First-principles data

triclinic Br4CoCr3Te4 (No. 1) by HSE06 hybrid DFT → highest spin moment of any atom 3.383 μ_B
orthorhombic BrF3K2Pd (No. 38) by DFT (PBEsol) → G_Hill 10.15 GPa, Hill-averaged Young's modulus 26.32 GPa, Hill-averaged Poisson ratio 0.297, longitudinal sound speed in the polycrystalline material 3.035 km/s, polycrystalline shear wave velocity 1.631 km/s
monoclinic Se3Ti2 (No. 11), neutral vacant Se site (VSe) (3-fold site), 30-atom simulation cell by HISS (remark: doubtful: the average over energy may be far from the value at the Fermi level itself, and can even change the other way) → near-Fermi-level density of states (DOS, window half-width ≈ 0.4 eV) 0.208 states/eV per atom
rhombohedral Ni2Pd2Zn3 (No. 166), (001)-oriented surface, 12.0 Å thick film by r2SCAN meta-GGA → near-Fermi-level density of states (DOS, window half-width ≈ 0.2 eV) 0.530 states/eV per atom
tetragonal AgInMg2S4 (No. 121), Ga-for-Mg substitution (GaMg), 1/10 substitution by PET-OMat-S (machine-learned potential) → energy of substitution 1.85 eV
LaP2Sc, film with its surfaces parallel to the (11-20) planes, thickness ≈ 12 Å, indices referred to the ordered cell, Lu substituted for the outermost La by DFT (PBEsol) → ⟨dNN⟩ 2.657 Å, vertical distance between the top and bottom atoms 9.931 Å, separation between a replacement atom and the closest atom in the rest of the thin film 2.645 Å
cubic AuSnZr6 (No. 200), Cd-for-Sn substitution (CdSn), 1/4 substitution by r2SCAN meta-GGA → near-Fermi-level density of states (DOS, window half-width ≈ 0.4 eV) 0.840 states/eV per atom
Zn2AlTe4 (P-42m), Ni substituting for Zn, 1 in 8 by r2SCAN meta-GGA → length of lattice vector c 5.731 Å, ⟨d⟩ from the doped site to its 4 NNs 2.456 Å, volume change per atom -0.865 %
monoclinic Ag3Au2 (No. 12), (001)-oriented surface, 9.1 Å thick film by HSE06 hybrid DFT → E_vac − EF 4.18 eV
Sc4N2Te3 (Pnma), Ca substituting for Sc (9-fold site), 1 in 16 by r2SCAN meta-GGA → calculated largest energy gap near the Fermi level 1.305 eV, calculated HOMO-LUMO energy gap ΔEHL 0.000 eV
rhombohedral Cl6Cu2Sn (No. 148), freestanding sheet, 1-layer by vdW-DF-cx → ΔHf -0.80 eV per atom
monoclinic CdPb4Se2Te3 (No. 8), neutral Cd-on-Pb antisite (CdPb) (site 4 of 4), 30-atom host supercell, chemical potentials taken from the elemental phases by PET-MAD-S 1.6 (machine-learned potential) → formation energy 0.27 eV